amorphous In-Ga-Zn-O (In:Ga:Zn = 4:1:1), mean spectrum of 8 random O atoms, quenched, defect-free, sample ID 6, 1 eV broadening applied, energy calibrant: measured ZnO peak / LAK with a full core hole on r²SCAN geometries (remark: not checked against measurements; a learned potential made the glass) / peak cross-section of the O K-edge absorption (the only peak): 0.94 Mb
amorphous In-Ga mixed oxide with a molar In-to-Ga ratio of 1:2, O atom (bonded to 3 Ga; to 1 In and 2 Ga without the defect; 3.50 Å from the defect) at an O vacancy holding two H (charge +2; as one H on metal and a hydroxyl; the missing O was bonded to 2 In and 1 Ga; nearest metals Ga at 1.9 Å, In at 2.3 Å, In at 2.4 Å, In at 3.4 Å and Ga at 3.5 Å) / r2SCAN (remark: such values missed their lab check; a learned potential made the glass; includes a lasting rearrangement of the glass) / quadrupole coupling C_Q of ¹⁷O: 4.73 MHz / field-gradient asymmetry η: 0.76
N on O's site near the interface of Al2O3 on GaN(0001), 4.6 Å into the amorphous Al2O3 from interface 2, the N face, (000-1), of GaN against Al2O3, at a site bonded to 3 Al / HSE06 (remark: one site in one model; this method missed its lab check) / isotropic N-14 hyperfine coupling of the atom with the most spin (charge state +1): 20.4 MHz
initially bare 4H-SiC(11-20), after adsorbing 0.9 HBr per nm², 1.07 nm² cell / r²SCAN+rVV10 (remark: this method missed its lab check on level shifts) / shift of the vacuum level from the unmodified surface (against the potential deep in the slab): 0.10 eV
amorphous In-Zn oxide (In:Zn = 1:1), O atom (neighbours Zn at 2.11 Å (which has 4 O), In at 2.14 Å (6 O), In at 2.23 Å (5 O), In at 2.26 Å (5 O)), defect-free, quenched sample 7 / r²SCAN ΔSCF (remark: not checked against measurements; a learned potential made the glass) / core-level O 1s binding-energy shift (relative to its element's mean in the defect-free film): 0.25 eV
W substituting for Mo in an isolated 2H-MoS2 monolayer biaxially stretched by 2% / rev-vdW-DF2 (remark: not checked against measurements) / formation energy when neutral (from bcc W and bcc Mo): 0.16 eV
wurtzite AlN in P63mc, Zn on Al's site next to interstitial H, net spin 1 μB at charge +1 and 0 μB at charge 0 / HSE06 (remark: from an extrapolated curve; such barriers missed their lab check, and real ones can be far lower) / Marcus capture barrier (hole capture at charge 0): 0.09 eV
reaction MoH2(EtCp)2* → MoH2(cyclo[C(CH2CH2)CHCHCHCH])(EtCp)* + H* on Mo(110) precovered with 9.1 NH per nm², cell cross-section 1.75 nm^2 / rev-vdW-DF2 (remark: this method missed its lab check on clean surfaces' barriers; the layer has a lower arrangement that the search missed; the program warned about an electronic state; the layer rearranges into a higher form than its reference, and a lower one may exist) / energy of the transition state relative to the gas-phase reactant: -1.26 eV / energy of the transition state less that on the clean surface, both relative to the gas: 2.81 eV
SiHCl3* dissociation to SiHCl2* and Cl* on the Ni/Si-terminated NiSi(111) surface at a preadsorbed CO coverage of 8.6 nm⁻², cell cross-section 1.16 nm^2 / rev-vdW-DF2 (remark: this method missed its lab check on clean surfaces' barriers; the surface itself rearranges; the barrier may be too high, as the path starts above the reactants' lowest state; the layer rearranges into a higher form than its reference, and a lower one may exist; further bonds break past the saddle) / activation barrier from the adsorbed reactant: 2.41 eV
gas-phase formation of MoO2(NH2)2 and HCl from MoO2(NH2)Cl and NH3 by protonolysis / ωB97M-V//ωB97X-D3(BJ) (remark: this method missed its lab check on activation energies; the saddle lies below the separated products) / activation enthalpy at 298 K (from separated reactants, singlet path): 53.9 kJ/mol
the aqueous cleavage of the Si-N bond of Si(NH2)3-NH2 (a cluster model of silicon nitride) by HF, no further explicit waters, etchant at 1 mol/L, associative path / r²SCAN-D4/SMD//B3LYP-D4 (remark: this method missed its lab check) / Gibbs energy of the reactant complex relative to the separated reactants (25 °C): -31.5 kJ/mol / Gibbs energy of the first transition state relative to the separated reactants (Si-F forms and H transfer, 25 °C): 8.0 kJ/mol / Gibbs energy of the intermediate relative to the separated reactants (adduct, 25 °C): -71.7 kJ/mol / Gibbs energy of the second transition state relative to the separated reactants (Si-N breaks, 25 °C): -58.2 kJ/mol / Gibbs energy of the product complex relative to the separated reactants (25 °C): -82.8 kJ/mol
Ru in P63/mmc, solute W on the (0001) surface, unreconstructed, with the B step (close-packed, with a triangular microfacet), on the vicinal (01-19) surface with terraces 10.5 Å wide on average, between A and B steps in turn, one W per 8.1 Å of step, with W as an adatom on the terrace, in an hcp hollow / PBEsol / height above the unrelaxed terrace: 1.68 Å / shortest W-Ru distance: 2.34 Å
gas-phase oxidative addition Pt(CH3)2(cod) + HF → PtH(CH3)2(cod)F, cod: 1,5-cyclooctadiene / ωB97X-D3(BJ) (remark: the path may end in a higher isomer of the product) / reaction entropy at 298 K and 1 bar: -138.4 J/(mol K) / zero-point contribution to the reaction enthalpy: 10.6 kJ/mol
gaseous CHClBrI, name: bromochloroiodomethane / binary-encounter-Bethe (BEB) theory on G0W0 levels//ωB97X-D3(BJ) (remark: this method missed its lab check) / peak total electron-impact ionization cross section: 15.3 Å²
supported Nb_5 cluster on bare TiC(100), most stable three-dimensional or standing geometry / r²SCAN+rVV10 / shortest Nb-Nb distance within the cluster: 2.48 Å / shortest distance to a surface C atom: 1.96 Å / net Bader charge on the cluster: 1.57 e / net Hirshfeld spin moment on the cluster: 0.5 μB / adhesion energy against the free cluster frozen in this shape (positive if bound): 14.68 eV
hydroxylated rutile SnO2(110), with 4.7 terminal OH and 4.7 bridging OH per nm², F atom (in F5W; bonded to W; accepting an H bond from O; one of 4 alike) of the adsorbed product of the step O-H* + WF6 → O-WF5* + HF, coverage 0.78 per nm² / PBEsol ΔSCF on r²SCAN+rVV10 geometries (remark: not checked against measurements; the product may have lower forms) / core-level F 1s binding-energy shift (relative to F bonded to W in gaseous WF6): -2.46 eV
amorphous In-Zn oxide (In:Zn = 1:5), O atom (bonded to 2 In and 2 Zn at 1.93 to 2.29 Å), defect-free, quenched sample 4 / r2SCAN (remark: such values missed their lab check; a learned potential made the glass) / quadrupole coupling C_Q of ¹⁷O: 1.71 MHz / field-gradient asymmetry η: 0.73
amorphous HfO2 on amorphous InGa3Zn2O8, added F atom (bonded to 2 Hf at 2.13 to 2.19 Å with an angle of 102°; 0.9 Å into the amorphous HfO2 from the interface) at an O vacancy with added 2 F (charge 0; 0.3 Å into the amorphous HfO2 from the interface) in a stack / r²SCAN ΔSCF on HSE06 geometries (remark: atoms' shifts narrowly missed their lab check; one small model of the interface) / core-level F 1s binding energy (on a scale that puts the mean O 1s line of the amorphous HfO2 at 531 eV, calibrated to one measured line of each element): 685.51 eV
chlorine substituting for oxygen in amorphous gallium zinc oxide with Ga:Zn = 1:1, on a host O site, original nearest neighbours Ga (1.83 Å), Ga (1.84 Å) and Zn (1.98 Å) / HSE06 (relaxed in HSE06) (remark: a learned potential made the glass; not checked against measurements; one site in one model; includes a lasting rearrangement of the glass) / Fermi level, counted upwards from the conduction band minimum, at which the ion takes two electrons and parts into a neutral O vacancy and a distant ion (charge +1): -0.05 eV
α-cristobalite SiO2(101) with a single-silanol density of 4.9 nm⁻², band of the skeletal bend at CH bonded to two C (mixed with the C-C stretch of CH bonded to two C; skeletal bend at C bonded to two C and Si; the higher in wavenumber of 2 such; one mode per cell) at the reacting site after the step O-H* + SiPh(OMe)3 → O-SiPh(OMe)2* + MeOH, supercell cross-section 1.6 nm² / rev-vdW-DF2 (remark: not checked against measurements; the product may have lower forms) / infrared intensity (per cell, field normal to the surface): 0.6 km/mol
Si(SiH3)2(OH)-H + H2O (aqueous Si–H cleavage, NH3-assisted, Si cluster model), 3 added explicit waters, c(etchant) = 1 mol/L, along the associative path / r²SCAN-D4/SMD//B3LYP-D4 (remark: this method missed its lab check; the change with temperature is unreliable; rough, as its top isn't a saddle) / log10 of the Eyring rate per bond in s⁻¹ (80 °C, 1 mol/L of etchant): 2.5
sublimation Cu2(C10H21N2)2(s) → Cu2(C10H21N2)2(g) (C10H21N2 has SMILES CCC(C)N=C(C)[N-]C(C)CC), molecular solid, space group C2/c, 2 f.u. per primitive cell, ordered approximation to the disordered crystal / rev-vdW-DF2 (remark: this method missed its lab check on differences between like compounds; the crystal's structure is less sure, from a coarse mesh) / change in zero-point energy on sublimation: -0.3 kJ/mol
a-Al2O3/a-InGa3Zn2O8 stack, O atom (bonded to 3 Al at 1.79 to 1.86 Å; 1.2 Å into the amorphous Al2O3 from the interface) in a stack / r²SCAN ΔSCF on HSE06 geometries (remark: atoms' shifts narrowly missed their lab check; one small model of the interface) / core-level O 1s binding-energy shift (relative to the mean line inside the amorphous Al2O3): 0.30 eV
amorphous In-Ga mixed oxide with a molar In-to-Ga ratio of 1:5, In atom (with a share of the trapped electrons; neighbours O at 2.10, 2.14 and 2.34 Å; H at 2.43 Å; nearest metal Ga at 2.48 Å; 1.84 Å from the defect) at an O vacancy holding one H (charge -1; as H on metal; the missing O was bonded to 1 In and 2 Ga; nearest metals In at 1.8 Å, Ga at 2.0 Å, Ga at 2.2 Å, Ga at 3.3 Å and Ga at 3.5 Å) / r2SCAN (remark: such values missed their lab check, which had only other elements; a learned potential made the glass; metals trap two of the electrons, and in HSE06 such forms are almost never as stable as charge +1) / quadrupole coupling C_Q of ¹¹⁵In: -459 MHz / field-gradient asymmetry η: 0.60